{"compound": "Ca₈RhAg₂", "space_group": "C2/m", "method": "SOGGA", "remark": "doubtful: it includes the strain energy of another functional's geometry", "energy of formation [eV/atom]": -0.12}
{"compound": "Ni₃Cu₂Al₅", "space_group": "Cmmm", "method": "DFT (r2SCAN)", "energy of formation [eV/atom]": -0.52}